compound, system, theory, remark, d(O–Si_surf) [Å], height relative to the topmost heavy atom of the surface before adsorption [Å]
(2×1)-reconstructed Si(100) surface with each dimer atom capped by one Cl, "O atom (bonded to 2 Si of the surface) of reacted N2O (split into N2 (with no bond to the surface) and O (on Si)), coverage 0.85 per nm²", r2SCAN+rVV10, other products may be lower, 1.64, -1.3